amorphous InGaZnO<sub>4</sub> (a-InGaZnO<sub>4</sub>), Ga atom (bonded to 5 O; 3.93 Å from the defect) at an O vacancy (charge +2; the missing O was bonded to 1 Ga and 3 Zn; nearest metals Zn at 2.1 Å, Zn at 2.6 Å, Zn at 2.7 Å, Ga at 2.9 Å and In at 3.5 Å) | r2SCAN meta-GGA (remark: such values missed their lab check; a learned potential made the glass) | C_Q (e²qQ/h) of ⁷¹Ga: -13.7 MHz | EFG tensor asymmetry: 0.24